rev-vdW-DF2//r2SCAN+rVV10 predicts that the reaction O-AlMeCl* + O3 → O-AlCl(CH2-OOOH)* (oxidant's insertion; following O-H* + AlMe2Cl → O-AlMeCl* + CH4; the grafted Al is bonded to one O and one OH of the surface) on OH-terminated α-cristobalite SiO₂(101), 4.9 single SiOH/nm² (1.63 nm² surface cell) (remark: not checked against measurements; one determinant describes ozone poorly; the saddle may be that of another motion) has an E_a (relative to the adsorbed state) of 0.72 eV, a transition-state energy relative to the separated reactants of 0.38 eV, a reverse barrier height E_b,rev of 2.29 eV and an overall reaction barrier, maximum energy rise from any state to a subsequent state of 0.72 eV.
HSE06-D3(BJ)//r2SCAN+rVV10 with a CCSD(T) cluster correction predicts that the etch step (*Si)(*SiF)2SiF + HCl(g) → (*Si)(*SiF)SiClF + *SiHF (HCl breaking the Si-Si chain bond) on Si(110) surface with each topmost Si atom bonded to one F atom (1.25 nm² surface cell) (remark: r2SCAN+rVV10 missed its lab check on barriers) has a forward barrier from the adsorbed state of 2.26 eV, a transition-state energy relative to the separated reactants of 2.09 eV, a back-reaction barrier of 1.87 eV and an effective barrier (largest energy rise from an earlier to a later state along the pathway) of 2.26 eV.